According to r2SCAN+rVV10, Sb6Se94 glass (remark: a learned potential made the glass) has a mass density of 4.380 g cm⁻³, a Young's modulus (Y) of 13.672 GPa, a ⟨CN⟩ of 2.080, an average nearest-neighbor bond length of 2.411 Å and an energy of formation of 0.062 eV atom⁻¹.